Calculated properties

[r²SCAN+D3(BJ)] Ga₄TeSe₃ [P2₁/m], neutral Vac_Ga (site 1 of 4), supercell of 32 atoms: calculated widest gap in the density of states around EF = 1.031 eV, calculated E_gap (HOMO-LUMO) = 0.000 eV